DFT results

TiSe₃ (space group P2₁/m, monoclinic)
functional: r²SCAN+rVV10
volume: 21.8 Å³/atom

TiCoBi (space group F4̄3m, cubic)
functional: r²SCAN
volume: 17.9 Å³/atom

ScSbS (space group P2₁/m, monoclinic)
functional: r²SCAN
volume: 24.8 Å³/atom

TlPb₆BiNiSi₆O₂₁ (space group R3̄, rhombohedral)
functional: r²SCAN
volume: 14.8 Å³/atom